DFT results

Task: estimate the DFT-r2SCAN result for BaRh2Ge2 (space group No. 70).
Answer: interband imaginary permittivity ε″ at 0.5 eV 50, interband imaginary permittivity ε″ at 0.75 eV 38, interband imaginary permittivity ε″ at 1 eV 18, interband imaginary permittivity ε″ at 1.25 eV 18, interband imaginary permittivity ε″ at 1.5 eV 13 and interband imaginary permittivity ε″ at 2 eV 12